First-principles data

We ran PBEsol on trigonal PtSnY (space group P31m) and found that its density of states within about 0.4 eV of the Fermi level is 0.352 states/eV per atom. We ran PBEsol on monoclinic CoN3Ra (space group C2/m) (remark: without LO-TO splitting) and found that its highest zone-center phonon frequency is 1875 cm⁻¹.